First-principles data

CHCHC adsorbed on the Al/Cu-terminated (001) surface of η2-CuAl, indexed with b < c < a was studied in rev-vdW-DF2, where its shortest bond from adsorbate C to surface Cu equals 1.97 Å, its shortest bond from adsorbate C to surface Al equals 1.95 Å, its longest C-C bond length within the adsorbate equals 1.47 Å and its C-H bond length within the adsorbate equals 1.10 Å.